{"formula": "GaN (gallium nitride)", "case": "iridium in an interstitial position (Irᵢ), charge +2, spin 1/2, about Cs symmetry, nucleus: N with 4 Ga at 1.89 to 1.95 Å, 4.05 Å from the atom with the most spin", "xc": "DFT-HSE06", "remark": "this charge is never the stable one", "smallest-magnitude principal value of the ¹⁴N hyperfine tensor [MHz]": 5.35, "¹⁴N A-tensor eigenvalue of intermediate magnitude [MHz]": 5.36, "largest-magnitude principal component of the nitrogen-14 hyperfine interaction [MHz]": 11.8, "core spin-polarisation contribution to the ¹⁴N Fermi contact term [MHz]": -2.05}
{"formula": "wurtzite AlN", "sg": "P63mc", "case": "Si on Al's site next to a vacancy of N, charge -1, spin 1/2, about Cs symmetry, nucleus: N with 4 Al at 1.86 to 1.93 Å, 3.52 Å from the atom with the most spin, mean of 2 alike", "xc": "DFT-HSE06", "smallest-magnitude principal value of the ¹⁴N hyperfine tensor [MHz]": 23.9, "¹⁴N A-tensor eigenvalue of intermediate magnitude [MHz]": 24.0, "largest-magnitude principal component of the nitrogen-14 hyperfine interaction [MHz]": 31.0, "core spin-polarisation contribution to the ¹⁴N Fermi contact term [MHz]": -1.84}